{"formula": "BFCl2", "sg": "Cmcm", "case": "at 6 GPa", "xc": "rVV10", "remark": "without LO-TO splitting", "highest optical phonon frequency at Γ [1/cm]": 1203}
{"formula": "ZrWNb₂ intermetallic", "sg": "No. 225", "xc": "LDA", "average DOS within approximately ±0.2 eV of the Fermi level [states/eV per atom]": 1.306, "average Fermi velocity [10⁵ m/s]": 5.083}